{"formula": "Ru + Xe system (two neutral atoms in free space)", "case": "lowest-lying state found, classical elastic scattering, repulsive part of the interaction, vs. relative kinetic energy", "xc": "scalar-relativistic r2SCAN", "remark": "not checked against measurements", "transport cross-section σtr at E = 100 eV [Å²]": 5.48, "transport cross-section σtr at E = 300 eV [Å²]": 3.55, "transport cross-section σtr at E = 1000 eV [Å²]": 1.97, "transport cross-section σtr at E = 3000 eV [Å²]": 1.07}
{"formula": "wurtzite AlN with Mg on 12.5% of the cation sites and Si on 12.5% of the cation sites", "case": "stress-free, one quasi-random Al36Mg6Si6N48 cell", "xc": "DFT (LDA)", "remark": "not checked against measurements", "lattice parameter a [Å]": 3.098, "lattice parameter c [Å]": 4.952}
{"formula": "monoclinic ZrO2", "sg": "P21/c", "case": "Cl on O's site next to a vacancy of Zr, charge -3, on the O site with 3 Zr at 2.05 to 2.16 Å, atom: Zr with 6 O at 2.06 to 2.26 Å and 1 Cl at 2.59 Å, 2.6 Å from the defect", "xc": "DFT-r2SCAN", "ground-state q_Bader(Zr) [e]": 2.61, "Zr Bader charge variation ΔQ with respect to the perfect lattice [e]": -0.05}
{"formula": "Al(CH3)Cl adsorbed on IrAl(110) exposing both Al and Ir atoms", "xc": "optB88-vdW//rev-vdW-DF2", "remark": "the same calculation in rev-vdW-DF2 missed its lab check", "reaction energy to form it from solid aluminum and gaseous CH4, HCl and H2 [eV]": -2.59}
{"formula": "the aqueous oxidation of the Si-Si bond of SiH2(OH)-Si(SiH3)(GeH3)2 (a cluster model of SiGe) by peracetic acid", "case": "3 further explicit waters, etchant at 1 mol/L, multistep oxidation", "xc": "ωB97M-V/SMD//B3LYP-D4", "remark": "this method missed its lab check", "G(reactant complex) − G(separated reactants) at 25 °C [kJ/mol]": 24.4, "Gibbs energy of activation for TS1 measured from the separated reactants (Si-O formation and H transfer, 25 °C) [kJ/mol]": 79.2, "Gibbs free energy of the intermediate (adduct) relative to the separated reactants at 25 °C [kJ/mol]": 69.5, "ΔG‡ of TS2 measured from the separated reactants at 25 °C (Si–O formation with Si–Si and O–O scission) [kJ/mol]": 79.4, "ΔGPC relative to isolated reactants (T = 25 °C) [kJ/mol]": -492.1}
{"formula": "gas-phase reaction Ni(EtCp)2 → Ni(EtCp) + EtCp", "xc": "r2SCAN-D4//PBE0-D3(BJ)", "remark": "not checked against measurements", "reaction enthalpy at 298 K [kJ/mol]": 370.1}
{"formula": "reaction GeH2I2(g) + e⁻ → GeHI2⁺(g) + H⁻(g) + e⁻", "xc": "r2SCAN-D4//ωB97X-D3(BJ)", "remark": "not checked against measurements", "thermochemical threshold Eth(0 K) [eV]": 10.06}
{"formula": "vapor-phase ligand metathesis of CuCl with Si2H6 giving CuH and SiH3SiH2Cl", "xc": "PW6B95-D3(BJ)//ωB97X-D3(BJ)", "remark": "not checked against measurements", "enthalpy of reaction at 298 K [kJ/mol]": 33.9}
{"formula": "amorphous InGaZnO4", "case": "In atom (bonded to 5 O; 3.79 Å from the defect) at an O vacancy holding two H (charge 0; as two H on metals; the missing O was bonded to 1 In and 2 Ga; nearest metals Ga at 2.0 Å, Ga at 2.0 Å, In at 2.4 Å, Zn at 2.9 Å and Zn at 3.0 Å)", "xc": "HSE06 on r2SCAN geometries", "remark": "such values missed their lab check, which had only other elements; a learned potential made the glass", "¹¹⁵In quadrupolar coupling constant C_Q [MHz]": -191}
{"formula": "the gas-phase dissociation CoCl(NH2)⁺ → Co(NH2)⁺ + Cl", "xc": "ωB97M-V//ωB97X-D3(BJ)", "remark": "not checked against measurements; a ground state's spin is unsure", "dissociation energy D_0 [eV]": 2.50}
{"formula": "perovskite SrTiO3 with 1 La for Sr and 1 Al for Ti in 4 formula units", "case": "lowest arrangement found, (111) film at 0% biaxial strain, space group P1, pseudocubic axes a ≤ b ≤ c, single domain at 0 K and fixed strain", "xc": "r2SCAN+rVV10 with PBEsol's Born charges and ε∞", "remark": "this method missed its lab check; a very soft mode makes the permittivity uncertain normal to the film; functionals disagree on how polar it is; for one orientation of the dopants; omits the quantum motion that keeps real SrTiO3 non-polar", "average total (electronic + ionic) dielectric constant": 131, "static εr perpendicular to the film surface": 127, "εs along a": 94.8, "b-axis static k value": 239, "static permittivity parallel to the c axis": 59.5}
{"formula": "a-Si3N4 surface at coverages of 4.3 nm⁻² for NH2 and 4.3 nm⁻² for NH", "case": "O atom (in C7H6O; bonded to C, and to Si of the surface) of reacted benzaldehyde (inserted into a surface Si-N bond), adsorbate coverage of 0.86 per nm²", "xc": "HSE06 ΔSCF on r2SCAN+rVV10 geometries", "remark": "not checked against measurements; one small patch, and a learned potential made the glass; the surface is metastable, as it has a lower form; other products may be lower", "core-level O 1s binding-energy shift (relative to O bonded to C in gaseous benzaldehyde) [eV]": -0.89}